{"formula": "m-hafnium oxide", "case": "selenium-for-oxygen substitution, charge +1, spin 1/2, on the O site with 3 Hf at a mean 2.08 Å, about C1 symmetry, nucleus: Hf with 6 O at 2.04 to 2.19 Å and 1 Se at 2.49 Å, 2.49 Å from the atom with the most spin", "xc": "r2SCAN on HSE06 geometries", "remark": "this charge is never the stable one; the isotropic part lacks core polarization", "isotropic ¹⁷⁷Hf hyperfine coupling a [MHz]": -15.6, "axial ¹⁷⁷Hf hyperfine coupling b (A∥ = a + 2b) [MHz]": -0.76}